Computed values

Formula  Method  Remark  Result
Ge/Si1−xGex (x = 0.40625) (substrate: Si0.25Ge0.75(001))  HSE06 with spin–orbit coupling  -  electron barrier from the first layer into the second -0.390 eV; hole barrier from the first layer into the second 0.459 eV; calculated first layer's gap 0.704 eV; calculated second layer's gap 0.772 eV
monoclinic Ir4Si5 (001) on a hexagonal YCuO2 (11-20) substrate, fit 2  r2SCAN+rVV10  this method failed a lab check: work of separation  work of separation 2.18 J/m²
F-43m ZnTe(110) on Pnma YCrO3(100)  r2SCAN+rVV10 with HSE06 band edges  -  valence offset (film less substrate) 1.63 eV; conduction offset (film less substrate) -0.772 eV
β-Al0.75Ga1.25O3/β-Al1.25Ga0.75O3 on β-Al1.5Ga0.5O3(−201)  a dielectric-dependent hybrid with spin–orbit coupling  -  electron barrier from the first layer into the second 0.491 eV; calculated first layer's gap 6.10 eV; calculated second layer's gap 6.75 eV
AlOCl/WTeSe van der Waals heterostructure  r2SCAN+rVV10 with HSE06 band edges  -  electron barrier from the lower sheet into the upper 2.50 eV
TaN (11-20) (P-6m2) on a cubic ZrO2 (110) substrate  r2SCAN+rVV10  this method failed a lab check: work of separation  work of separation 3.25 J/m²
P-3m1 Ni2In3(01-11) on P41212 TeO2(101)  r2SCAN+rVV10  -  shortest distance across 2.04 Å; interface dipole -0.633 eV
Fm-3m Li2O(111) on R-3m Ba3V2O8(0001)  r2SCAN+rVV10  -  work of separation 0.863 J/m²; shortest distance across 1.89 Å; interface dipole 1.50 eV
PbI2/PtSe2 van der Waals heterostructure  r2SCAN+rVV10 with HSE06 band edges  this method failed a lab check: barrier for holes  hole barrier from the lower sheet into the upper 0.972 eV
Fm-3m Cu(111) on P-3m1 SrZn2As2(0001)  r2SCAN+rVV10  -  shortest distance across 2.49 Å; interface dipole 1.18 eV
P63/mmc TiSe(10-10) on I4/mcm W2B(001)  r2SCAN+rVV10  -  work of separation 2.94 J/m²; shortest distance across 2.48 Å; contact potential -1.14 eV
hexagonal WSe2 (0001) with a hexagonal Li3As (10-10) overlayer, fit 2  r2SCAN+rVV10 with HSE06 band edges  -  valence offset (film less substrate) 1.08 eV; conduction offset (film less substrate) 0.745 eV
V in Al at 400 K  r²SCAN  -  volume added per dissolved atom -3.06 Å³
bcc K (100) on a cubic Ge (100) substrate, fit 3  r2SCAN+rVV10  this method failed a lab check: work of separation  work of separation 1.42 J/m²
hexagonal Co (0001) contact to hexagonal BN (0001)  r2SCAN+rVV10 with HSE06 band edges  this method failed a lab check: a barrier's change between two metals on one substrate  electron barrier 2.41 eV; hole barrier 3.11 eV
hexagonal NbN (10-10) on an orthorhombic GeAsSe (001) substrate, fit 2  r2SCAN+rVV10  this method failed a lab check: work of separation  work of separation 0.322 J/m²